First-principles data

Compound, Case, Theory, Remark, E_seg relative to a substitutional site in bulk CuAl2 (negative if bound) [eV]
substitutional P on the Al sublattice at the Σ5 (310)/[001] STGB in θ-CuAl2, "most open Al substitutional site, solute coverage 1/0.91 nm⁻²", DFT (r2SCAN), not checked against measurements, -0.51